Simulation summary

Formula	Space group	Case	Method	Remark	Result
aluminium nitride (AlN)	-	B_{Al}-Y_{Al} associate, charge 0, Cs symmetry, atom: the defect's B, with 3 N as neighbours	r²SCAN	-	largest principal self-force constant with all other atoms frozen 32.8 eV/Å²; on-site IFC (intermediate axis, other atoms fixed) 25.2 eV/Å²; on-site force constant along the softest direction (all other atoms fixed) 12.9 eV/Å²
C-type yttrium(III) oxide	-	Si_{Y}-Zr_{Y} associate, charge 0, C1 symmetry, atom: the defect's Si, with 3 O and 3 Y as neighbours	r²SCAN	-	largest principal self-force constant with all other atoms frozen 30.6 eV/Å²; on-site IFC (intermediate axis, other atoms fixed) 27.9 eV/Å²; on-site force constant along the softest direction (all other atoms fixed) 21.6 eV/Å²
diamond-cubic Ge	Fd-3m	Bi on Ge's site next to Si on Ge's site, at the measured lattice, charge +1, C3v symmetry, atom: the defect's Si, with 3 Ge and 1 Bi as neighbours	r²SCAN	-	largest principal self-force constant with all other atoms frozen 13.1 eV/Å²; on-site IFC (intermediate axis, other atoms fixed) 13.1 eV/Å²; on-site force constant along the softest direction (all other atoms fixed) 10.8 eV/Å²
HfO2	Pca21	Sc on Hf's site next to interstitial H, charge -2, C1 symmetry, atom: the defect's H, with 2 Hf and 5 O as neighbours	r²SCAN	-	largest principal self-force constant with all other atoms frozen 8.95 eV/Å²; on-site IFC (intermediate axis, other atoms fixed) 6.77 eV/Å²; on-site force constant along the softest direction (all other atoms fixed) 4.19 eV/Å²; decrease in harmonic zero-point energy on replacing hydrogen with deuterium 71 meV
hexagonal La2O3	P-3m1	Ge on La's site next to Si on La's site, charge 0, C1 but nearly Cs symmetry, atom: the defect's Si, with 4 O as neighbours	r²SCAN	-	largest principal self-force constant with all other atoms frozen 44.7 eV/Å²; on-site IFC (intermediate axis, other atoms fixed) 39.5 eV/Å²; on-site force constant along the softest direction (all other atoms fixed) 34.8 eV/Å²
2H-molybdenum(IV) sulfide	#194	N_{S} defect, 2H polytype, at the measured lattice, charge -1, C3v symmetry, atom: the defect's N, with 3 Mo as neighbours	r²SCAN	-	largest principal self-force constant with all other atoms frozen 15.9 eV/Å²; on-site IFC (intermediate axis, other atoms fixed) 14.8 eV/Å²; on-site force constant along the softest direction (all other atoms fixed) 14.6 eV/Å²
α-stannous oxide	#129	In_{Sn}-N_{O} associate, charge 0, Cs symmetry, atom: the defect's N, with 3 Sn and 1 In as neighbours	r²SCAN	-	largest principal self-force constant with all other atoms frozen 15.1 eV/Å²; on-site IFC (intermediate axis, other atoms fixed) 14.4 eV/Å²; on-site force constant along the softest direction (all other atoms fixed) 9.70 eV/Å²
cadmium(II) telluride (CdTe)	-	Ag_{Cd}-H_{i} associate, charge 0, C3v symmetry, atom: the defect's H, with 1 Te and 1 Ag as neighbours	r²SCAN	-	largest principal self-force constant with all other atoms frozen 11.2 eV/Å²; on-site IFC (intermediate axis, other atoms fixed) 0.59 eV/Å²; on-site force constant along the softest direction (all other atoms fixed) 0.55 eV/Å²; decrease in harmonic zero-point energy on replacing hydrogen with deuterium 45 meV
hafnium zirconate (HfZrO4)	#7	C_{O}-Mg_{Hf} associate, polar orthorhombic phase, Hf and Zr in alternate (001) planes, charge -1, at a 3-fold site of O, C1 symmetry, atom: the defect's C, with 1 O, 1 Hf, 1 Mg and 2 Zr as neighbours	r²SCAN	-	largest principal self-force constant with all other atoms frozen 29.7 eV/Å²; on-site IFC (intermediate axis, other atoms fixed) 13.0 eV/Å²; on-site force constant along the softest direction (all other atoms fixed) 8.21 eV/Å²
HfSiO4	I41/amd	P on Si's site next to Si on Hf's site, charge -1, C1 symmetry, atom: the defect's P, with 4 O as neighbours	r²SCAN	-	largest principal self-force constant with all other atoms frozen 78.9 eV/Å²; on-site IFC (intermediate axis, other atoms fixed) 60.1 eV/Å²; on-site force constant along the softest direction (all other atoms fixed) 51.5 eV/Å²
rhombohedral lanthanum aluminum oxide	#167	N_{O}-Si_{Al} associate, charge 0, C1 symmetry, atom: the defect's N, with 1 Si, 1 Al and 4 La as neighbours	r²SCAN	-	largest principal self-force constant with all other atoms frozen 31.7 eV/Å²; on-site IFC (intermediate axis, other atoms fixed) 10.8 eV/Å²; on-site force constant along the softest direction (all other atoms fixed) 10.1 eV/Å²
aluminium arsenide (AlAs)	-	C_{As}-O_{As} associate, charge 0, Cs symmetry, atom: the defect's O, with 3 Al as neighbours	r²SCAN	further local modes may be missing	largest principal self-force constant with all other atoms frozen 10.4 eV/Å²; on-site IFC (intermediate axis, other atoms fixed) 9.87 eV/Å²; on-site force constant along the softest direction (all other atoms fixed) 5.63 eV/Å²
diamond (carbon)	-	V_{C}-H_{i} associate, charge -2, Cs symmetry, atom: the defect's H, with 1 C as neighbours	r²SCAN	may depend on the cell's size and k-points	largest principal self-force constant with all other atoms frozen 26.6 eV/Å²; on-site IFC (intermediate axis, other atoms fixed) 6.92 eV/Å²; on-site force constant along the softest direction (all other atoms fixed) 3.72 eV/Å²; decrease in harmonic zero-point energy on replacing hydrogen with deuterium 89 meV
gallium(III) arsenide (GaAs)	-	O_{As}-O_{As} associate, charge +2, C2v symmetry, atom: one of the defect's two O, with 3 Ga as neighbours	r²SCAN	-	largest principal self-force constant with all other atoms frozen 9.85 eV/Å²; on-site IFC (intermediate axis, other atoms fixed) 8.55 eV/Å²; on-site force constant along the softest direction (all other atoms fixed) 4.15 eV/Å²
indium(III) phosphide (InP)	-	O_{P}-H_{i} associate, charge +2, Cs symmetry, atom: the defect's O, with 1 H and 2 In as neighbours	r²SCAN	the structure may be metastable in r2SCAN	largest principal self-force constant with all other atoms frozen 47.2 eV/Å²; on-site IFC (intermediate axis, other atoms fixed) 6.80 eV/Å²; on-site force constant along the softest direction (all other atoms fixed) 2.74 eV/Å²
gallium(III) nitride (GaN)	-	As_{N}-P_{N} associate, charge 0, C1 symmetry, atom: the defect's P, with 4 Ga as neighbours	r²SCAN	-	largest principal self-force constant with all other atoms frozen 23.5 eV/Å²; on-site IFC (intermediate axis, other atoms fixed) 22.2 eV/Å²; on-site force constant along the softest direction (all other atoms fixed) 20.8 eV/Å²
magnesia (MgO)	-	Al_{Mg}-B_{Mg} associate, charge +2, Cs symmetry, atom: the defect's Al, with 6 O as neighbours	r²SCAN	-	largest principal self-force constant with all other atoms frozen 17.4 eV/Å²; on-site IFC (intermediate axis, other atoms fixed) 16.9 eV/Å²; on-site force constant along the softest direction (all other atoms fixed) 14.5 eV/Å²
2H-tungsten(IV) selenide	#194	O_{Se}-V_{Se} associate, 2H polytype, at the measured lattice, charge 0, C3v symmetry, atom: the defect's O, with 3 W as neighbours	r²SCAN	-	largest principal self-force constant with all other atoms frozen 17.9 eV/Å²; on-site IFC (intermediate axis, other atoms fixed) 13.7 eV/Å²; on-site force constant along the softest direction (all other atoms fixed) 13.7 eV/Å²
wurtzite ZnO	P63mc	N on O's site next to S on O's site, charge +2, C1 symmetry, atom: the defect's N, with 1 S and 3 Zn as neighbours	r²SCAN	-	largest principal self-force constant with all other atoms frozen 19.8 eV/Å²; on-site IFC (intermediate axis, other atoms fixed) 11.7 eV/Å²; on-site force constant along the softest direction (all other atoms fixed) 7.78 eV/Å²
4H-carborundum	-	Mg_{Si}-C_{i} associate, 4H polytype, charge +1, Cs symmetry, atom: the defect's Mg, with 5 C and 3 Si as neighbours	r²SCAN	-	largest principal self-force constant with all other atoms frozen 43.9 eV/Å²; on-site IFC (intermediate axis, other atoms fixed) 16.0 eV/Å²; on-site force constant along the softest direction (all other atoms fixed) 7.31 eV/Å²
bixbyite In2O3	Ia-3	N on O's site next to N on O's site, charge +3, C2 symmetry, atom: one of the defect's two N, with 1 N and 2 In as neighbours	r²SCAN	-	largest principal self-force constant with all other atoms frozen 86.5 eV/Å²; on-site IFC (intermediate axis, other atoms fixed) 5.83 eV/Å²; on-site force constant along the softest direction (all other atoms fixed) 3.01 eV/Å²
beta-gallia	#12	N_{O}-N_{O} associate, charge +2, at a 3-fold site of O, Ci symmetry, atom: the other of the defect's two N, with 1 N and 2 Ga as neighbours	r²SCAN	-	largest principal self-force constant with all other atoms frozen 65.5 eV/Å²; on-site IFC (intermediate axis, other atoms fixed) 21.0 eV/Å²; on-site force constant along the softest direction (all other atoms fixed) 8.69 eV/Å²